{"compound": "tetragonal TiWO4(100) slab", "space_group": "I-4m2", "system": "slab thickness = 3.9 Å", "method": "DFT-PBEsol", "work function [eV]": 4.00}